Calculated properties

## Zr2S3Se, 2D sheet
r2SCAN-L results
computed Eg (direct): 1.154 eV

## BeTe (F-43m), -0.8% biaxial strain in the (111) plane
B3PW91 results
computed Eg (direct): 4.744 eV
experiment: unstrained BeTe (zinc blende, F-43m): smallest direct gap = 4.1 eV (300 K, optical reflection)